α-cristobalite SiO2(101) slab bearing 4.9 single silanols (≡Si-OH) per square nanometer of surface, band of the antisymmetric C-H stretch of CH3 bonded to N (the higher in wavenumber of 2 such; 6 modes per cell) at the reacting site after the step Ge-O-H* + Hf(NMe2)4 → Ge-O-Hf(NMe2)3* + HNMe2 (earlier: GeCl4 binds at O-H and loses Cl as HCl, then H2O replaces the grafted group's Cl with OH, releasing HCl (three times)), 1.6 nm² cell by DFT-PBEsol (remark: such values missed their lab check in r2SCAN+rVV10; the product may have lower forms) -> intensity-weighted harmonic frequency ΣI_iω_i/ΣI_i 2998 1/cm